Simulation summary

- polar o-HfO2 co-doped on the cation sublattice with In (6.25%) and Nb (6.25%), stress-free, one quasi-random Hf28In2Nb2O64 cell, uniform polarization reversal through the tetragonal structure: r2SCAN (remark: not checked against measurements; the tetragonal structure is distorted) transition-state energy for polarization switching, relative to the initial polar state 72.4 meV per formula unit, energy offset of the reversed-polarization state from the starting state, without dopant migration -1.0 meV per formula unit, spontaneous polarization P_s (half the switched charge along c) 51.9 μC/cm2
- orthorhombic barium aluminum germanide Ba3Al2Ge2 in Immm, r2SCAN structure, axes a < b < c: r2SCAN + Boltzmann transport with a constant mean free path (remark: this method missed its lab check; so anisotropic that a polycrystal's value can lie far from the mean) 295 K Hall concentration (unsigned, from the mean Hall coefficient) 1.72 ×10²² cm⁻³, 295 K Hall mobility per nm of MFP 0.808 cm²/Vs
- amorphous Hf2Si2O5N2, reaction Si-O + H2O → Si-OH + H-O of one molecule with one Si-O bond, at one 1.64 Å bond picked for a low transition state, with the attacked Si bonded to 3 O and 1 N, and the leaving O to 1 Si and 2 Hf at angles of 90° and 138° to the bond: rev-vdW-DF2 on r2SCAN+rVV10 geometries (remark: barely checked against measurements; a learned potential made the glass; other bonds change too; probably about 0.2 eV too low, to judge by coupled cluster on molecules; the search is unsure in glasses with a metal; the attacked bond doesn't fully break) reaction barrier measured from the free molecule and the empty glass -0.08 eV
- reconstructed, initially bare β-Ga2O3(010) surface with 2.9 HCl/nm² adsorbed, 1.37 nm² cell: rev-vdW-DF2//r2SCAN+rVV10 change in the vacuum level from the unmodified surface, with potentials aligned deep in the slab -0.05 eV
- gas-phase ion-pair formation e⁻ + Ni(C2Me2)(CO)2 → Ni(C2Me2)(CO)⁻ + CO⁺ + e⁻, C2Me2: 2-butyne: B2GP-PLYP-D3(BJ)//ωB97X-D3(BJ) (remark: not checked against measurements; the double hybrid and the other functionals disagree; spin-contaminated) thermochemical threshold E_th(0 K) 16.34 eV
- single germanium solute atom on a substitutional site 2.3 Å below the (111) surface of platinum: r2SCAN+rVV10 on rescaled rev-vdW-DF2 geometries (remark: the same calculation in rev-vdW-DF2 missed its lab check on pure metals) formation energy of substitutional Ge on the Pt site (referenced to the elemental solids) -1.08 eV, segregation energy ΔE_seg referenced to a like site 4.6 Å beneath the surface (negative values favour this site) -0.16 eV
- (0001) surface of β-Si3N4 with 6.0 NH2 nm⁻² and 6.0 NH nm⁻², etch step (*N)2SiF2 + H(g) → (*N)SiF2• + *NH (H• breaking the Si-N back bond, from the N side; once the site has reacted with 1 HF; the site also has a dative bond to *NH2), 1.50 nm² cell: transition-state theory on HSE06-D3(BJ)//r2SCAN+rVV10 (remark: this method missed its lab check on barriers; semilocal DFT tends to lower or remove radicals' barriers) base-10 logarithm of the forward rate per unoccupied site in s⁻¹, from the gas at 1 Torr, 25 °C -6.4, base-10 logarithm of the forward rate per unoccupied site in s⁻¹, from the gas at 1 Torr, 250 °C -1.6, base-10 logarithm of the forward rate per unoccupied site in s⁻¹, from the gas at 1 Torr, 600 °C 0.9
- α-cristobalite SiO2(101) surface with 4.9 single silanol groups per nm², band of the O-H stretch of hydrogen-bonded OH bonded to Si (the higher in wavenumber of 2 such; one mode per cell) at the reacting site after the step O-H* + HfCp(NMe2)3 → O-Hf(C5H5)(NMe2)2* + HNMe2, 1.6 nm² cell: rev-vdW-DF2 (remark: not checked against measurements; the product may have lower forms) integrated IR absorption intensity per cell, polarised along the surface normal 17 km/mol